We ran DFT-PBEsol on neutral interstitial H (Hᵢ) in HfTi₂GeO₈ [Pm] (24-atom host supercell) (remark: doubtful) and found that its total spin magnetic moment of the cell is 0.996 Bohr magnetons and its maximum local spin moment is 0.274 Bohr magnetons.